{"compound": "Ga2Al2N3P", "space_group": "Cm", "method": "DFT-PBEsol", "B_0 [GPa]": 144}
{"compound": "TaWInC", "space_group": "P-6m2", "method": "MS0", "electronic density of states near the Fermi level (within about 0.2 eV) [states/eV per atom]": 0.428}
{"compound": "W2Nb", "space_group": "Cmcm", "method": "DFT-PBEsol", "lowest Γ-point phonon frequency excluding acoustic modes (imaginary reported as negative) [cm-1]": 123.9}
{"compound": "AgCa2GaTe4", "space_group": "I-42m", "method": "MACE-MPA-0 (machine-learned potential)", "volume [Å3/atom]": 38.6}
{"compound": "ZnTeO4", "space_group": "P2/c", "method": "DFT-r2SCAN", "volume [Å3/atom]": 11.2}
{"compound": "HfTiZnIn", "space_group": "P4mm", "system": "under biaxial strain of +2.4% in the (001) plane", "method": "DFT-PBEsol", "remark": "doubtful: differences from other cells or methods may come from unequal k-meshes, smearings or other settings; without LO-TO splitting", "maximum zone-center phonon frequency (no LO-TO splitting) [cm-1]": 224}
{"compound": "Ni4Mn3Cu", "space_group": "Fmm2", "method": "DFT-r2SCAN", "electronic density of states near the Fermi level (within about 0.4 eV) [states/eV per atom]": 0.566, "spin polarization P close to the Fermi level [%]": -41.00, "largest normal-mode wavenumber at the simulation cell's Brillouin-zone center [cm-1]": 329.8, "largest local magnetic moment (spin contribution) [μB]": 3.754}
{"compound": "BaNiGa", "space_group": "P-6m2", "method": "PBEsol+DMFT", "maximum long-time d-shell magnetic moment in the paramagnetic phase [μB]": 0.074, "largest equal-time local magnetic moment of any d shell [μB]": 0.963, "effective mass enhancement": 1.156}